DFT results

Q: What does r2SCAN on r2SCAN+rVV10 geometries give for a surface O atom (bonded to H and Si, and to Ru of the adsorbate; level with the adsorbate-free surface's top heavy atom) beside the adsorbed product of the step O-H* + RuCp2 → O-Ru(C5H5)* + CpH on α-cristobalite SiO2(101) with 4.9 single silanols per nm² (coverage 0.61 per nm²) (remark: the product may have lower forms)?
A: The initial-state Bader charge of O (no core hole) is -1.42 e and the final-state partial charge on O from Bader analysis, including the charge of the core hole is -0.89 e.

Task: estimate the r2SCAN result for a freestanding 0.64-nm-thick (100)-oriented thin film of TiN (titanium nitride) in Fm-3m, cubic (3 layers of atoms, upper face decorated with ordered oxygen adatoms (5.6 nm⁻²), J ∥ [011], T = 300 K) (remark: not checked against measurements; partly reconstructed from the ideal cut).
Answer: ballistic electrical conductance per unit transverse length 6.39 G₀/nm, area-specific ballistic conductance G_bal/A 0.780 ×10¹⁵ S/m², (G_bal/A)/(G_bal/A)_bulk 0.620, σ/σ_bulk in the constant relaxation time approximation with τ = τ_bulk 0.502 and fraction of the adsorbate-free film's ballistic conductance along the same lattice direction 0.662

Task: estimate the scalar-relativistic r2SCAN result for a two-atom system of uncharged He and In in free space (collision: head-on, energy: CM frame, electronic state: lowest found) (remark: not checked against measurements).
Answer: internuclear separation at closest approach for E = 1000 eV 0.2809 Å and internuclear separation at closest approach for E = 3000 eV 0.1587 Å

Task: estimate the HSE06 on r2SCAN geometries result for heavily doped InGaZnO4 (R3m) in which 1.4×10²¹ hydrogen atoms per cm³ replace 2.78% of the oxygen atoms (crystal with Ga and Zn in separate layers, periodic array of neutral dopants, site beside 1 Ga and 3 Zn, at the undoped r2SCAN lattice, site symmetry m, no spin-orbit coupling) (remark: not checked against measurements).
Answer: valence-band shift ΔE_v relative to the undoped crystal, aligned at the host cores -0.114 eV, spectral weight retained by the valence band edge 74 %, H character at the top of the valence band 0.1 %, host-core-aligned shift of the conduction band minimum (CBM) with doping 0.031 eV, CBM spectral weight 93 % and atom-projected weight of H at the conduction band edge E_C 2.1 %

Task: estimate the PBE0-D3(BJ)/SMD//B3LYP-D4 result for the oxidation of the Ge–Si bond in the SiGe cluster model GeH(SiH3)F-SiH3 by HO2⁻ in water (3 additional explicit waters, etchant concentration 1 mol L⁻¹, via a stepwise oxidation mechanism, not the lowest route located) (remark: this method missed its lab check; ωB97M-V's barriers for Ge and SiGe are far above those from measured etch rates).
Answer: maximum Gibbs energy rise from the reactants or any minimum to a later transition state at 25 °C 30.9 kJ/mol

Q: What does ωB97X-D3(BJ) give for the abstraction transition state of WO2Cl2(g) + H(g) → WO2Cl(g) + HCl(g) (reaction path with spin multiplicity 2)?
A: The absolute frequency of the imaginary mode is 552 1/cm, the r_W–H (extra reactant–reactant bond) is 2.09 Å, the Mayer bond order of the additional W–H bond between the two reactants is 0.28, the q_Hirshfeld (first reactant fragment) is -0.11 e and the net unpaired spin population on the atoms from the first reactant is 0.92.

Task: estimate the r2SCAN with a full core hole result for an O atom (neighbours Zn at 1.95 Å (which has 4 O), Zn at 2.13 Å (4 O), In at 2.18 Å (5 O), In at 2.30 Å (6 O); 2.21 Å from the defect) at an O vacancy (charge +2; the missing O was bonded to 1 In and 4 Zn; nearest metals Zn at 2.0 Å, Zn at 2.0 Å, In at 2.3 Å, Zn at 2.8 Å and Zn at 2.9 Å) in amorphous InZnO_x (In/Zn = 1/3) (remark: such values missed their lab check; a learned potential made the glass).
Answer: ΔE_onset (O K-edge XAS, relative to the same atom without the defect) 0.19 eV and O K-edge NEXAFS centroid shift referenced to the same atom without the defect 0.08 eV

Q: What does PBE0-D3(BJ)/SMD//B3LYP-D4 give for the aqueous cleavage of the Si-O bond of Si(OH)3-OAs(OH)2 (a cluster model of arsenic-doped oxide) by water (pure water, 3 explicit water molecules added, via the associative pathway) (remark: this method missed its lab check; in ωB97M-V/SMD it lies below a neighboring minimum, so is no barrier from that side)?
A: The free energy of the hydrogen-transfer transition state TS2 with respect to the isolated reactants at 25 °C is 67.4 kJ/mol.

Q: What does transition-state theory on rev-vdW-DF2//r2SCAN+rVV10 give for the reaction HfCpCl3 → Hf(C5H5)Cl2* + Cl* (HfCpCl3 = trichloro(cyclopentadienyl)hafnium) at a full inhibitor layer of (dimethylamino)trimethylsilane (bound by SiMe3(NMe2) → SiC5H14N* + ½ H2; 1.9 per nm²) on bare Ru(0001) (1.57 nm² cell, gas at 10 Pa) (remark: not checked against measurements; from a constrained structure, not a true saddle; the inhibitors move aside, over an unknown barrier; the product can fall back, so it assumes a further step that takes 1 s; the top may be a constrained point on the way into the layer; with estimated vibrations)?
A: The log10(r_net / s⁻¹) per site at 150 °C, competing reactions neglected is -4.7, the log10(r_net / s⁻¹) per site at 250 °C, competing reactions neglected is -6.4 and the log10(r_net / s⁻¹) per site at 350 °C, competing reactions neglected is -7.7.

Task: estimate the r2SCAN on HSE06 geometries result for a nitrogen interstitial (N_i) in ordered Hf0.5Zr0.5O2 in Pc, monoclinic (polar orthorhombic phase, Hf and Zr in alternate (001) planes, charge -2, spin 1/2, about C1 symmetry, nucleus: O with 2 Zr at 2.03 to 2.61 Å and 2 Hf at 2.08 to 2.15 Å, 2.55 Å from the atom with the most spin) (remark: this charge is never the stable one).
Answer: spin-up minus spin-down electron count in the atom's Voronoi cell 0.026 electrons

Q: What does LAK on r2SCAN geometries give for a Ga atom (bonded to 5 O; 3.13 Å from the defect) at interstitial H (charge -1; as a hydroxyl; nearest metals Zn at 2.4 Å, Zn at 2.5 Å, Zn at 2.8 Å, In at 2.9 Å and Ga at 2.9 Å) in a-InGaZnO (In:Ga:Zn = 1:3:2) (remark: such values missed their lab check; a learned potential made the glass; metals trap two of the electrons, and in HSE06 such forms are almost never as stable as charge +1; the sign means little, as η is near 1)?
A: The C_Q(⁷¹Ga) is -14.9 MHz.

Task: estimate the transition-state theory on rev-vdW-DF2//r2SCAN+rVV10 result for the reaction HfCl4 → HfCl3* + Cl* on a-Al2O3 with a surface OH coverage of 7.2 per nm² (cell footprint 1.11 nm², gas pressure set to 10 Pa) (remark: this method missed its lab check on sticking probabilities; includes a surface proton's move; one patch of a glass that a learned potential made; other bonds change too; the product can fall back, so it assumes a further step that takes 1 s; the product is barely a minimum; the slab has a lower form).
Answer: log10(r_net / s⁻¹) per site at 150 °C, competing reactions neglected -0.8, log10(r_net / s⁻¹) per site at 250 °C, competing reactions neglected -0.7, log10(r_net / s⁻¹) per site at 350 °C, competing reactions neglected -0.6 and log10(r_net / s⁻¹) per site at 450 °C, competing reactions neglected -0.9